Simulation summary

[rSCAN] rhombohedral Mg2GaBiO6 [R3] (remark: doubtful: it includes the strain energy of another functional's geometry): formation energy from the elements = -2.10 eV atom⁻¹
[GGA-PBEsol] monoclinic CaGaTaO5 [C2/c]: calculated E_gap = 3.65 eV
[GGA-PBEsol] orthorhombic WTaGe2Si2 [Amm2]: electrical resistivity at 300 K = 13.7 micro-ohm cm
[SevenNet-l3i5+D3(BJ) (machine-learned potential)] monoclinic Ta2S5 [C2/c]: cell volume per atom = 20.2 A^3/atom
[MS1] cubic ordered Hg0.75Cd0.25S [P-43m]: formation energy from the elements = -0.25 eV atom⁻¹
[GGA-PBEsol] rhombohedral RbBaSrO6I [R3]: cell volume per atom = 18.2 A^3/atom
[r²SCAN] monoclinic HfPbGe2O8 [P2/m]: calculated E_gap = 1.10 eV
[B1WC] orthorhombic Ba3Ti2O7 [Fmm2], at 7.5 gigapascals: calculated lowest direct bandgap = 3.322 eV
[GFN1-xTB (tight binding)] orthorhombic ordered BeTe0.5Se0.5 [Cmmm]: cell volume per atom = 20.2 A^3/atom
[GGA-PBEsol] tetragonal ZnInGaSe4 [I-4]: cell volume per atom = 24.9 A^3/atom
[HSE] monoclinic CaZn4O5 [C2/m]: cell volume per atom = 10.5 A^3/atom
[DD-r2SCANH] hexagonal ordered GaTe0.5S0.5 [P6_3mc], at 1 gigapascals: calculated lowest direct bandgap = 1.698 eV